Task: estimate the DFT-r2SCAN result for Zn substituting for Al at the (112)[1-10] symmetric tilt grain boundary in θ-CuAl2 (one solute atom per 0.83 nm²) (remark: not checked against measurements; the fracture surfaces are metastable).
Answer: change in ideal work of separation per segregant atom, Rice-Wang thermodynamic model, segregant remaining at its as-fractured site (negative if embrittling) -0.08 eV, solute-induced change in work of separation, without solute migration to a more stable surface site -0.02 J m⁻² and E(solute at its as-cleaved free-surface site) − E(solute substituted in bulk CuAl2) -0.40 eV

Q: What does RPBE give for N at a Σ = 13 (510)[001] symmetric tilt GB in face-centred cubic Cu (1 solute atom per 0.98 nm²) (remark: only its sign in r2SCAN was checked against measurements)?
A: The change in ideal work of separation per segregant atom, Rice-Wang thermodynamic model, segregant remaining at its as-fractured site (negative if embrittling) is -0.50 eV.

Q: What does DFT-r2SCAN give for Sn at the Σ5 (310)/[001] symmetric tilt GB in body-centred cubic Mo (1 solute atom per 0.78 nm²) (remark: only its sign was checked against measurements)?
A: The change in ideal work of separation per segregant atom, Rice-Wang thermodynamic model, segregant at its most favourable site on either fracture surface (negative if embrittling) is -2.23 eV and the areal change in separation energy caused by the solute, for the most favorable site on either fracture surface is -0.46 J m⁻².

Task: estimate the RPBE result for C at the Cu(111)/TaN(0001) coincidence interface with Ta-terminated WC-type TaN (1 solute per 0.66 nm², 4:3 surface unit cell match, twist angle 30°, TaN strain -0.6% and -0.6%) (remark: the same calculation in r2SCAN missed its lab check; an idealized interface, with no sites tried inside the TaN; the two sides sheared, so it depends on the coverage; the conductor would break within itself first).
Answer: Rice-Wang change in work of separation per solute atom, solute on the TaN fracture surface (negative if embrittling) -0.83 eV

Task: estimate the DFT-r2SCAN result for the Σ3 (112)[1-10] symmetric tilt CSL boundary in CsCl-type NiAl with Al substituted by Zr (1 solute atom per 0.80 nm²) (remark: not checked against measurements).
Answer: change in ideal work of separation per segregant atom, Rice-Wang thermodynamic model, segregant at its most favourable site on either fracture surface (negative if embrittling) -0.67 eV, areal change in separation energy caused by the solute, for the most favorable site on either fracture surface -0.13 J m⁻² and free surface segregation energy E_seg (bulk NiAl substitutional reference, solute in its lowest-energy site on either fracture surface, exothermic negative) -0.85 eV

Q: What does RPBE give for B at the coincidence interface of Ru(0001) with Ti-terminated TiN(111) (one solute atom per 1.01 nm², matched at 16:13 surface cells, rotated by 13.9°, TiN strained by 0.3% and 0.3%) (remark: the same calculation in r2SCAN missed its lab check; an idealized interface, with no sites tried inside the TiN; the conductor would break within itself first)?
A: The Rice-Wang change in work of separation per solute atom, solute on the TiN fracture surface (negative if embrittling) is 0.83 eV.

Q: What does DFT-PBEsol give for Al-substituting Mg at the [001] symmetric tilt Σ5 (310) grain boundary in CsCl-type RuAl (1 solute atom per 0.84 nm²) (remark: not checked against measurements)?
A: The change in ideal work of separation per segregant atom, Rice-Wang thermodynamic model, segregant remaining at its as-fractured site (negative if embrittling) is -0.25 eV.

Task: estimate the DFT-r2SCAN result for zirconium at the coincidence-lattice interface of copper (111) with the titanium-terminated (111) face of TiN (1 solute per 0.66 nm², 4:3 surface unit cell match, twist angle 30°, TiN strain -2.4% and -2.4%) (remark: this method missed its lab check; an idealized interface, with no sites tried inside the TiN; the conductor would break within itself first).
Answer: Rice-Wang change in work of separation per solute atom, solute on the TiN fracture surface (negative if embrittling) 0.32 eV and solute effect on work of separation, ΔW_sep per unit area, solute on the TiN cleavage surface 0.08 J m⁻²

Q: What does RPBE give for sigma-5 (310)[001] symmetric tilt grain boundary in fcc Rh with Cu impurity (1 solute atom per 0.91 nm²) (remark: only its sign in r2SCAN was checked against measurements)?
A: The change in ideal work of separation per segregant atom, Rice-Wang thermodynamic model, segregant at its most favourable site on either fracture surface (negative if embrittling) is -0.58 eV.

Q: What does DFT-r2SCAN give for tantalum at the coincidence-lattice interface of iridium (111) with the titanium-terminated (111) face of TiN (1 solute per 1.02 nm², 16:13 surface unit cell match, twist angle 13.9°, TiN strain 0.8% and 0.8%) (remark: this method missed its lab check; an idealized interface, with no sites tried inside the TiN; the conductor would break within itself first)?
A: The free-surface minus interface segregation energy per solute atom (Rice-Wang, negative = embrittling), with the solute on the Ir fracture surface is -0.48 eV and the change in the Griffith work of interfacial separation due to the solute (solute on the Ir fracture surface) is -0.08 J m⁻².

Task: estimate the DFT-r2SCAN result for Si at the [1-100](11-24) STGB in hcp Ru (tilt axis [1-100], boundary plane (11-24)) (1 solute atom per 0.65 nm²) (remark: only its sign was checked against measurements; the host has moments that may be an artifact).
Answer: change in ideal work of separation per segregant atom, Rice-Wang thermodynamic model, segregant remaining at its as-fractured site (negative if embrittling) -0.77 eV and solute-induced change in work of separation, without solute migration to a more stable surface site -0.19 J m⁻²

Q: What does DFT-PBEsol give for Mn segregated to the coincidence interface between Cu(111) and Al-terminated wurtzite AlN(0001) (1 solute per 0.72 nm², 13:9 surface unit cell match, twist angle 13.9°, AlN strain -2.2% and -2.2%) (remark: the same calculation in r2SCAN missed its lab check; an idealized interface, with no sites tried inside the AlN; the host has moments that may be an artifact; the conductor would break within itself first; includes a transfer of charge that parted faces wouldn't have)?
A: The Rice-Wang change in work of separation per solute atom, solute on the AlN fracture surface (negative if embrittling) is 0.64 eV.

Task: estimate the RPBE result for Cl substitution for Ni at the (101) TB in MnP-type NiSi (1 solute atom per 1.01 nm²) (remark: not checked against measurements; the fracture surfaces are metastable).
Answer: change in ideal work of separation per segregant atom, Rice-Wang thermodynamic model, segregant at its most favourable site on either fracture surface (negative if embrittling) -3.75 eV

Q: What does DFT-r2SCAN give for H on an interstitial site at the (211) twin boundary in C11b-structured WSi2 (1 solute atom per 0.85 nm²) (remark: not checked against measurements)?
A: The change in ideal work of separation per segregant atom, Rice-Wang thermodynamic model, segregant remaining at its as-fractured site (negative if embrittling) is -1.14 eV, the solute-induced change in work of separation, without solute migration to a more stable surface site is -0.21 J m⁻² and the segregation energy to the free surface from an interstitial site in bulk WSi2, solute left where cleavage leaves it (negative if bound) is -1.95 eV.

Task: estimate the RPBE result for C at the Mo(110)/α-quartz SiO2(0001) coincidence interface with O-terminated SiO2 (1 solute per 1.19 nm², 17:6 surface unit cell match, twist angle 4.7°, SiO2 strain -0.9% and -4.3%) (remark: the same calculation in r2SCAN missed its lab check; an idealized interface, with no sites tried inside the SiO2; the partner has distorted; the conductor would break within itself first; the fracture surfaces are metastable; the bare oxygen-rich face may have a lower form).
Answer: free-surface minus interface segregation energy per solute atom (Rice-Wang, negative = embrittling), with the solute on the Mo fracture surface -0.17 eV

Q: What does RPBE give for S at the coincidence interface of Ru(0001) with β-Si3N4(0001) (1 solute per 1.58 nm², 25:3 surface unit cell match, twist angle 30°, Si3N4 strain 2.6% and 2.6%) (remark: the same calculation in r2SCAN missed its lab check; an idealized interface, with no sites tried inside the Si3N4; includes a transfer of charge that parted faces wouldn't have)?
A: The Rice-Wang change in work of separation per solute atom, solute on the Si3N4 fracture surface (negative if embrittling) is 0.23 eV.